Calculations on the BaCaBiBr(101̄1) surface (space group R3̄m) (9.0 Å film) with PET-MAD-S 1.6 (machine-learned potential) yield a surface energy σ of 0.5 J/m^2.
Calculations on the V₃AsN(110) surface (space group Cmcm) (11.7 Å film) with PBEsol (remark: doubtful: the cells may differ in a second way, such as a distortion that only some of them made, so their differences needn't come from the stated change) yield a surface energy σ of 2.1 J/m^2.
Calculations on the K₂MnI₅(100) surface (space group I4mm) (8.3 Å film) with PBEsol yield a surface energy σ of 0.1 J/m^2.
Calculations on the GaB₂As₂Sb(100) surface (space group Imm2) (5.3 Å film) with r2SCAN+SOC (remark: doubtful: it includes the strain energy of another functional's geometry) yield a surface energy σ of 0.8 J/m^2.
Calculations on the (10-10) surface of Hf2IrAl3 (space group P63/mmc) (13.5 Å film) with PBEsol yield a surface energy σ of 1.8 J/m^2.
With PBEsol, we obtain for the ScBi₂AlO₆(010) surface (space group P2₁/c) (8.4 Å film) a surface energy σ of 1.0 J/m^2.
Calculations on the (0001) surface of Co2Se3 (space group R-3c) (7.7 Å film) with r²SCAN yield a surface energy σ of 0.2 J/m^2.
Calculations on the (11-20) surface of Ru4RhNi (space group P3m1) (5.3 Å film) with r²SCAN (remark: doubtful: the cells may be in different spin or electronic states, so their differences needn't come from the stated change) yield a surface energy σ of 3.1 J/m^2.
Calculations on the (010) surface of MgTe2 (space group Pnnm) (17.6 Å film) with LDA (remark: doubtful: it includes the strain energy of another functional's geometry) yield a surface energy σ of 0.4 J/m^2.
With optPBE-vdW, we obtain for the (100) surface of ScRhCoSi2 (space group I-4m2) (7.7 Å film) (remark: doubtful: it includes the strain energy of another functional's geometry) a surface energy σ of 2.1 J/m^2.
With HSE03, we obtain for the CaMgAl(101̄0) surface (space group P6̄2m) (20.3 Å film) (remark: doubtful: it includes the strain energy of another functional's geometry) a surface energy σ of 0.9 J/m^2.
With r2SCAN+SOC, we obtain for the CaAuAl₂(001) surface (space group Cmcm) (14.0 Å film) (remark: doubtful: it includes the strain energy of another functional's geometry) a surface energy σ of 1.4 J/m^2.
With HSEsol, we obtain for the La₂CuAl₆Si₄(101̄1) surface (space group R3̄m) (3.6 Å film) (remark: doubtful: it includes the strain energy of another functional's geometry) a surface energy σ of 1.2 J/m^2.
Calculations on the YPdBC(100) surface (space group P4/nmm) (11.1 Å film) with r²SCAN yield a surface energy σ of 1.9 J/m^2.
Calculations on the (110) surface of Ta8Mo (space group I4/mmm) (13.9 Å film) with HSE06 (remark: doubtful: it includes the strain energy of another functional's geometry) yield a surface energy σ of 2.7 J/m^2.
With r²SCAN, we obtain for the La₂Zr₃Zn₂(112̄0) surface (space group R3m) (5.1 Å film) a surface energy σ of 1.1 J/m^2.